Computed values

crystal, system, theory, remark, result
reaction MoH(EtCp)2* → MoH(EtCp)* + (EtCp)* on Mo(110), -, RPBE//rev-vdW-DF2, -, activation energy (Ea) relative to the adsorbed reactant state 0.03 eV
Al(CH₂CHCH₂)Cl₂* → AlCl₂* + CH₂CHCH₂* on Al/Ni-terminated NiAl(110), -, r²SCAN+rVV10//rev-vdW-DF2, the same calculation in rev-vdW-DF2 missed its lab check, activation energy (Ea) relative to the adsorbed reactant state 0.24 eV; ETS − E(gas-phase reactant) -1.84 eV
reaction Ni(acac)* → Ni(CH3C(O)CHC(CH2)O)* + H* on Ni/Si-terminated NiSi(111), acac: acetylacetonate, rev-vdW-DF2, "this method missed its lab check; the barrier may be far too high, as the path may not begin at the reactant's lowest pose", activation energy (Ea) relative to the adsorbed reactant state 1.19 eV
reaction Rh(EtCp)(CO)* → Rh(CO)* + (EtCp)* on Rh(111), -, optB88-vdW//rev-vdW-DF2, the same calculation in rev-vdW-DF2 missed its lab check; DFT didn't follow the whole path, activation energy (Ea) relative to the adsorbed reactant state 0.65 eV
bond scission of adsorbed SiCl2CH2CHCH2 that gives CH2CHCH2* and SiCl2* on the Si-terminated (111) surface of NiSi2, -, r²SCAN+rVV10//rev-vdW-DF2, the same calculation in rev-vdW-DF2 missed its lab check, activation energy (Ea) relative to the adsorbed reactant state 1.33 eV
reaction Ta(N(CH3)2)3(NH2)* → Ta(N(CH3)2)3(NH)* + H* on N-terminated ε-TaN(10-11), -, optB88-vdW//rev-vdW-DF2, the same calculation in rev-vdW-DF2 missed its lab check, activation energy (Ea) relative to the adsorbed reactant state 0.89 eV
reaction Ru(dmbd)(CO)3* → Ru(CH3C(CH)C(CH2)CH3)(CO)3* + H* on Ru(10-15), "dmbd: 2,3-dimethylbutadiene", rev-vdW-DF2, this method missed its lab check; it probably has a faster way to split, activation energy (Ea) relative to the adsorbed reactant state 1.26 eV; ETS − E(gas-phase reactant) -2.85 eV
CH2C(CH2)NCCHN* → CH2C(CH2)NC* + HCN* on Ni-terminated δ-Ni2Si(100) (b < a < c), -, optB88-vdW//rev-vdW-DF2, the same calculation in rev-vdW-DF2 missed its lab check, activation energy (Ea) relative to the adsorbed reactant state 1.23 eV
reaction Ru(Me-amd)(CO)* → Ru(CO)* + Me-amd* on Ru/Si-terminated CsCl-type RuSi(110), "Me-amd: N,N'-dimethylacetamidinate", RPBE//rev-vdW-DF2, -, activation energy (Ea) relative to the adsorbed reactant state 0.76 eV
BBB(ads) → B2(ads) + B(ads) on Si-terminated TaSi2(10-12), -, rev-vdW-DF2, this method missed its lab check; the surface itself rearranges; the saddle has no imaginary mode on a rigid slab, activation energy (Ea) relative to the adsorbed reactant state 0.39 eV
Mo(NH2)* → Mo(NH)* + H* on the Mo/N-terminated β-Mo2N(001) surface, -, rev-vdW-DF2, this method missed its lab check, activation energy (Ea) relative to the adsorbed reactant state 1.25 eV
the reaction cyclo[CH(SiH2)CHCHCHCH]* → cyclo[CH(SiH)CHCHCHCH]* + H* on Si-terminated hexagonal MoSi2(10-11), -, optB88-vdW//rev-vdW-DF2, the same calculation in rev-vdW-DF2 missed its lab check, activation energy (Ea) relative to the adsorbed reactant state 0.06 eV
CH* → C* + H* on Ir(211), -, rev-vdW-DF2, this method missed its lab check, activation energy (Ea) relative to the adsorbed reactant state 0.94 eV
SiIN(C(CH3)(NCH3))(CH3)_ad → SiN(C(CH3)(NCH3))(CH3)_ad + I_ad at the silicon-terminated (011) surface of MnP-structured RhSi (b < a < c), -, RPBE//rev-vdW-DF2, -, activation energy (Ea) relative to the adsorbed reactant state 0.17 eV
decomposition of chemisorbed or physisorbed CH3C(CH)CH2 to surface-bound CH2C(CH)CH2 and H on Al/Ir-terminated IrAl(110), -, rev-vdW-DF2, this method missed its lab check, activation energy (Ea) relative to the adsorbed reactant state 0.86 eV
"TiSi2(131) surface step SiHI(ad) → SiI(ad) + H(ad) (Strukturbericht C54, Si/Ti-terminated, cell edges a < b < c)", -, r²SCAN+rVV10//rev-vdW-DF2, the same calculation in rev-vdW-DF2 missed its lab check; the top lies below the separated reactants or products, activation energy (Ea) relative to the adsorbed reactant state 0.42 eV
elementary step *SiCl3N(C(CH3)(NCH(CH3)2))(CH(CH3)2) → *SiCl2N(C(CH3)(NCH(CH3)2))(CH(CH3)2) + *Cl on the Co/Si termination of CoSi(100), -, rev-vdW-DF2, "this method missed its lab check; a lower, chelated state may have been missed", activation energy (Ea) relative to the adsorbed reactant state 0.49 eV
the reaction CH3CH2OH* → CH3CHOH* + H* on W(110), -, r²SCAN+rVV10//rev-vdW-DF2, the same calculation in rev-vdW-DF2 missed its lab check, activation energy (Ea) relative to the adsorbed reactant state 0.66 eV; ETS − E(gas-phase reactant) -0.48 eV
bond scission of adsorbed Al(C2H5)3 that gives Al(C2H5)2* and C2H5* on the Al-terminated (110) surface of Al3Ta, -, rev-vdW-DF2, this method missed its lab check; it probably has a faster way to split; an earlier saddle may be higher; the top lies below the separated reactants or products, activation energy (Ea) relative to the adsorbed reactant state 0.07 eV; ETS − E(gas-phase reactant) -1.34 eV
AlH(CH3)2Br(ads) → AlH(CH3)2(ads) + Br(ads) on Al-terminated Al3Ti(110), -, optB88-vdW//rev-vdW-DF2, the same calculation in rev-vdW-DF2 missed its lab check, activation energy (Ea) relative to the adsorbed reactant state 0.22 eV
*CH3N(CH3)CH2CN(CH3)CH3 → *CH3N(CH2)CH2CN(CH3)CH3 + *H over Ni(111), -, r²SCAN+rVV10//rev-vdW-DF2, the same calculation in rev-vdW-DF2 missed its lab check, activation energy (Ea) relative to the adsorbed reactant state 0.81 eV
the reaction cyclo[CH(SiI2)CHCHCHCH]* → cyclo[CH(SiI)CHCHCHCH]* + I* on Si-terminated IrSi(011) (axes b < a < c), -, r²SCAN+rVV10//rev-vdW-DF2, the same calculation in rev-vdW-DF2 missed its lab check, activation energy (Ea) relative to the adsorbed reactant state 0.18 eV
the reaction Al(CH3CH(CH2)CH3)F2* → Al(CH3CH(CH2)CH3)F* + F* on Al/Rh-terminated RhAl(110), -, RPBE//rev-vdW-DF2, -, activation energy (Ea) relative to the adsorbed reactant state 0.61 eV; ETS − E(gas-phase reactant) -0.39 eV
reaction Ti(CH3NCH2)(N(CH3)2)Cl2* → Ti(N(CH3)2)Cl2* + CH3NCH2* on N/Ti-terminated TiN(100), -, r²SCAN+rVV10//rev-vdW-DF2, the same calculation in rev-vdW-DF2 missed its lab check; the top lies below the separated reactants or products, activation energy (Ea) relative to the adsorbed reactant state 1.26 eV
bond scission of adsorbed SiCl3N(CH3)2 that gives N(CH3)2* and SiCl3* on the Si-terminated (111) surface of CoSi2, -, r²SCAN+rVV10//rev-vdW-DF2, "the same calculation in rev-vdW-DF2 missed its lab check; only an estimate, as no saddle converged", activation energy (Ea) relative to the adsorbed reactant state 1.17 eV; ETS − E(gas-phase reactant) 0.50 eV
*N2H4 → *NH2NH + *H over Cu(111), -, rev-vdW-DF2, this method missed its lab check, activation energy (Ea) relative to the adsorbed reactant state 1.27 eV; ETS − E(gas-phase reactant) 0.47 eV
dissociation of adsorbed CHNH2 to adsorbed CHNH and H on Sc/Si-terminated ScSi(010) (unit cell with c < a < b), -, RPBE//rev-vdW-DF2, -, activation energy (Ea) relative to the adsorbed reactant state 0.84 eV
reaction Al(N(CH3)2)(EtCp)* → Al(EtCp)* + N(CH3)2* on Al/Co-terminated CoAl(110), -, r²SCAN+rVV10//rev-vdW-DF2, the same calculation in rev-vdW-DF2 missed its lab check; the slab's lower magnetic state isn't used, activation energy (Ea) relative to the adsorbed reactant state 1.07 eV
reaction C2* → 2 C* on Si-terminated PtSi(011) (axes b < a < c), -, RPBE//rev-vdW-DF2, the surface itself rearranges, activation energy (Ea) relative to the adsorbed reactant state 2.82 eV
reaction Ti(Cp)* → Ti(cyclo[CCHCHCHCH])* + H* on Al-terminated γ-TiAl(110), -, r²SCAN+rVV10//rev-vdW-DF2, the same calculation in rev-vdW-DF2 missed its lab check; the energy of spin polarization is rev-vdW-DF2's; the slab's lower magnetic state isn't used, activation energy (Ea) relative to the adsorbed reactant state 1.79 eV
reaction SiCl2* → SiCl* + Cl* on Si-terminated ZrSi2(021) (axes c < a < b), -, r²SCAN+rVV10//rev-vdW-DF2, the same calculation in rev-vdW-DF2 missed its lab check; the saddle is mainly another motion than the bond's breaking, activation energy (Ea) relative to the adsorbed reactant state 0.34 eV; ETS − E(gas-phase reactant) -2.40 eV